monoclinic HfO$_2$ [#14], barium-hydrogen pair (Ba$_{\mathrm{Hf}}$–H$_{\mathrm{i}}$), charge -1, atom: Ba with 7 O at 2.35 to 2.62 Å and 1 H at 2.84 Å, part of the defect by PBEsol ΔSCF on r2SCAN geometries (remark: such values missed their lab check, which had only other elements) → core-level Ba 3d binding-energy shift (relative to Ba on Hf's site at charge -2) 0.31 eV